First-principles data

According to rev-vdW-DF2//r²SCAN+rVV10, the reaction Si2Cl6 → SiCl3* + SiCl3* (dissociative adsorption; SiCl3 = trichlorosilyl) on clean ZnO(10-10) (wurtzite) (1.34 nm² cell) (remark: r2SCAN+rVV10 missed its lab check on barriers) has an energy barrier measured from the adsorbed state of 0.31 eV, a ΔE‡ measured from the infinitely separated reactants of -0.67 eV, a barrier for the reverse reaction of 1.88 eV and a ΔE‡_overall, largest rise from any state to a subsequent one of 0.31 eV. At the r²SCAN-D4/SMD//B3LYP-D4 with no outer waters level, the aqueous conversion of [Ru(C2O4)(OH)(H2O)3]⁻ (octahedral, singlet, ligand bound by 2 carboxyl O) to [Ru(C2O4)(OH)(H2O)4]⁻ (octahedral, singlet, ligand bound by 1 carboxyl O) (balanced by liquid water; ligand, in any protonation state: oxalate) (remark: not checked against measurements) shows a ΔG° at 25 °C of 30.5 kJ mol⁻¹.